DFT results

Formula, Symmetry, System, Theory, Remark, Result
SbNbAs2I2, P-6m2, -, DFT (LDA), doubtful: it includes the strain energy of another functional's geometry, E_form -0.2 eV per atom
NaLi2CuTiSe4, P-42m, -3% biaxial strain parallel to (001), DFT-PBE, -, strain-induced change in total energy 7.509 meV per atom; ⟨σ_∥⟩ (tension positive) -1.589 GPa
T′-La4Ni3O8, -, -1% biaxial strain parallel to (001), revPBE, -, net magnetic moment μ 0.1 μ_B/atom
Mo2N, R-3m, +1.5% strain applied along the [0001] axis, DFT-PBE, -, average DOS within approximately ±0.2 eV of the Fermi level 0.562 states/eV per atom; Fermi velocity averaged over the Fermi surface 4.053 10⁵ m/s
Mg3PAs, Cmme, -, MACE-MPA-0 (machine-learned potential), without LO-TO splitting, highest optical phonon frequency at Γ 326 1/cm
SrTiO3, P4mm, -, DFT-PBEsol, -, energy per atom referenced to the Pm-3m structure -0.09 meV per atom
HfV3Si4, Pmm2, -, DFT-r2SCAN, doubtful: it includes the strain energy of another functional's geometry, E_form -0.3 eV per atom
ScY6Li, P-6m2, -, PET-MAD-S 1.6 (machine-learned potential), -, modulus of rigidity (Hill average) 15.23 GPa; polycrystalline Young's modulus (Hill) 39.65 GPa; elastic stiffness coefficient c11 58.63 GPa; elastic stiffness coefficient c12 27.31 GPa; elastic stiffness coefficient c13 16.58 GPa; elastic stiffness coefficient c33 62.15 GPa
In3P2As, Imm2, -, DFT-PBEsol, -, "speed of sound (shear waves, polycrystal) 2.446 km/s; elastic Debye temperature θ_D 273.4 K"
SnSiO4, Cmmm, -, DFT-PBEsol, -, conduction-band effective mass 0.27 m_0
Ba2TiSnO6, P4/mmm, -, MACE-MPA-0 (machine-learned potential), -, lowest ω_opt(Γ) (< 0 if imaginary) -289.9 1/cm
antifluorite Li2Te, Fm-3m, -, GW (G0W0 from PBE), -, calculated smallest valence-to-conduction band gap at the same k-point 4.546 eV
Al2AsSb, P4/mmm, at p = 4 GPa, DFT-PBEsol, -, atomic volume 20 Å³ per atom
Zr2GeSiO8, I-4, +0.8% strain applied along the [100] axis, rigid-ion Morse (force field), -, strain-induced change in total energy 0.768 meV per atom; uniaxial normal stress (compression negative) 3.006 GPa
spinel Co3S4, -, -, DFT-PBEsol, -, average DOS within approximately ±0.4 eV of the Fermi level 0.670 states/eV per atom
HfZrO4, P21/c, -, DFT-PBEsol, -, K_0 216 GPa